First-principles data

With r2SCAN on r2SCAN+rVV10 geometries, we obtain for 2H-MoS2:V (P63/mmc, [V] = 7.7×10²⁰ cm⁻³, 4.17% of Mo sites) (bulk layered crystal, periodic array of neutral dopants, at the undoped r2SCAN+rVV10 lattice, no spin-orbit coupling) (remark: not checked against measurements) a hole–dopant scattering potential (rms matrix element × cell volume) for states 0.66 Å⁻¹ apart and 0.62 eV from the band edge of 77 eV Å³.
Calculations on 3C-SiC (F-43m) with Ga on 1.56% of the C sites (7.6×10²⁰ cm⁻³) (periodic array of neutral dopants, at the undoped r2SCAN lattice, no spin-orbit coupling) with LAK on r2SCAN geometries (remark: not checked against measurements) yield a hole–dopant scattering potential (rms matrix element × cell volume) for states 0.62 Å⁻¹ apart and 0.14 eV from the band edge of 25 eV Å³.
Calculations on the F-43m InP host with germanium incorporated at 3.12% of the phosphorus lattice positions (6.1×10²⁰ cm⁻³) (periodic array of neutral dopants, at the undoped r2SCAN+rVV10 lattice, no spin-orbit coupling) with LAK on r2SCAN geometries (remark: not checked against measurements) yield a hole–dopant scattering potential (rms matrix element × cell volume) for states 0.53 Å⁻¹ apart and 0.23 eV from the band edge of 140 eV Å³.
Calculations on Ga-doped Si3Ge (P-4m2, 1.5×10²¹ cm⁻³, 4.17% of Si sites substituted) (ordered alloy, periodic array of neutral dopants, site beside 2 Si and 2 Ge, at the undoped r2SCAN lattice, site symmetry mm2, no spin-orbit coupling) with TASK on r2SCAN geometries (remark: not checked against measurements; another form is close in energy, and other methods may prefer it) yield a hole–dopant scattering potential (rms matrix element × cell volume) for states 0.81 Å⁻¹ apart and 0.34 eV from the band edge of 110 eV Å³.
Calculations on the P6₃mc phase of GaN with 2.08% of its gallium atoms replaced by magnesium (9.2×10²⁰ cm⁻³) (periodic array of neutral dopants, at the undoped r2SCAN lattice, no spin-orbit coupling) with DFT-r2SCAN (remark: not checked against measurements) yield a hole–dopant scattering potential (rms matrix element × cell volume) for states 0.61 Å⁻¹ apart and 0.17 eV from the band edge of 30 eV Å³.
With TASK on r2SCAN geometries, we obtain for Tl-doped Ge (Fd-3m, 3.12 at.% substitutional Tl, 1.4×10²¹ cm⁻³) (periodic array of neutral dopants, at the undoped r2SCAN lattice, no spin-orbit coupling, conduction band edge taken at L) (remark: not checked against measurements) a hole–dopant scattering potential (rms matrix element × cell volume) for states 0.78 Å⁻¹ apart and 0.40 eV from the band edge of 160 eV Å³.
With LAK on r2SCAN+rVV10 geometries, we obtain for 2H-WS2:Nb (P63/mmc, [Nb] = 3.7×10²⁰ cm⁻³, 2% of W sites) (bulk layered crystal, periodic array of neutral dopants, at the undoped r2SCAN+rVV10 lattice, no spin-orbit coupling) (remark: not checked against measurements) a hole–dopant scattering potential (rms matrix element × cell volume) for states 0.46 Å⁻¹ apart and 0.34 eV from the band edge of 110 eV Å³.
With DFT-r2SCAN, we obtain for the F-43m SiGe host with aluminum incorporated at 3.12% of the silicon lattice positions (7.3×10²⁰ cm⁻³) (ordered alloy, periodic array of neutral dopants, at the undoped r2SCAN lattice, no spin-orbit coupling) (remark: not checked against measurements) a hole–dopant scattering potential (rms matrix element × cell volume) for states 0.57 Å⁻¹ apart and 0.34 eV from the band edge of 64 eV Å³.